According to vdW-DF2, Si3U [No. 221] has a site-resolved spin magnetic moment of U of 0.00 Bohr magnetons.